First-principles data

Calculations on perovskite SrTiO$_3$:Mg,Ta (1 Mg_Ti + 2 Ta_Ti per 4 f.u.) (lowest arrangement found, stress-free, space group P-1, pseudocubic axes a ≤ b ≤ c) with PBEsol on r2SCAN+rVV10 geometries (remark: not checked against measurements; its symmetry isn't settled) yield an average strontium Born charge along a of 2.51 e, a site-averaged b-axis Born effective charge of strontium of 2.55 e, a site-averaged BEC of Sr along c of 2.64 e, an average tantalum Born charge along a of 6.87 e, a site-averaged b-axis Born effective charge of tantalum of 6.74 e and a site-averaged BEC of Ta along c of 6.91 e.

Calculations on [MoO(HO$_2$)(O$_2$)$_2$(H$_2$O)]- in aqueous media (roughly pentagonal bipyramidal, singlet, ligand bound by 5 O, protonated at O; ligand, in any protonation state: peroxide) with ωB97M-V/SMD//B3LYP-D4 with 12 explicit outer waters yield a total charge on the outer waters from IAO population analysis of -0.14 e.

With a collision-limit estimate on ωB97M-V//PBE0-D3(BJ), we obtain for the gas-phase reaction YCp2(OiPr) → YCp2 + OiPr (remark: not checked against measurements) a maximum possible log10 k∞ at 200 °C, k∞ in s⁻¹ of -35.0, a maximum possible log10 k∞ at 300 °C, k∞ in s⁻¹ of -25.5 and a maximum possible log10 k∞ at 400 °C, k∞ in s⁻¹ of -18.8.

With r2SCAN on HSE06 geometries, we obtain for the In–vacancy complex (In$_{Zn}$–V$_{Zn}$) in B4 zinc oxide (charge +1, spin 1, about Cs symmetry, nucleus: In with 4 O at 1.99 to 2.14 Å, part of the defect, 4.57 Å from the atom with the most spin) (remark: the isotropic part lacks core polarization) an indium-115 isotropic HFC constant of -12.4 MHz and a b(¹¹⁵In) (A∥ = a + 2b) of 0.29 MHz.

Calculations on a Zn atom (with a share of the trapped electrons; neighbours O at 1.91, 1.94 and 1.94 Å; nearest metal Zn at 2.42 Å; 3.64 Å from the defect) at interstitial H (charge -1; as a hydroxyl; nearest metals In at 2.7 Å, In at 2.8 Å, Ga at 3.2 Å, In at 3.5 Å and Zn at 3.5 Å) in a-InGaZnO$_4$ (cooling rate 270 K/ps) with r2SCAN (remark: such values missed their lab check; a learned potential made the glass; it may ionize in a larger cell; metals trap two of the electrons, and in HSE06 such forms are almost never as stable as charge +1; the sign means little, as η is near 1) yield a ⁶⁷Zn quadrupolar coupling constant C_Q of 10.4 MHz and an asymmetry parameter of the nuclear quadrupole interaction of 0.83.

Calculations on the reaction C5H5* → C5H4* + H* (ligand's decomposition on a metal; following CpH → C5H5* + H) on bare Rh(111) (0.99 nm² cell) with r2SCAN+rVV10 (remark: r2SCAN+rVV10's magnetism here may be an artefact) yield a ΔZPE‡ of -0.18 eV and a ZPE contribution to the reaction energy ΔE of -0.17 eV.

With DD-RSH-CAM, we obtain for a Ru interstitial (Ru$_{i}$) in cubic diamond (carbon) (remark: a lower state may be missing; not converged with the cell's size; this method missed its lab check on levels) a ZPL position for electron capture by a center of charge +1 of 3.08 eV, an E$_{rel}$ (e⁻ capture at q = +1) of 0.13 eV, a mean energy of the phonons coupled to electron capture by a center of charge +1 of 105 meV, a HR factor S, lower limit (e⁻ capture, charge state +1) of 1.2, a classical barrier for electron capture by multiphonon emission at a center of charge +1 of 16.68 eV and an E$_{em}$ (radiative e⁻ capture, initial charge +1) of 2.95 eV.

With rev-vdW-DF2//r2SCAN+rVV10, we obtain for ClF3 adsorbed on bare anatase TiO2(101) (coverage 0.86 per nm², intact) (remark: not checked against measurements; at best metastable, as a reacted form is lower in r2SCAN+rVV10) an adsorption energy (negative if bound) of -1.10 eV.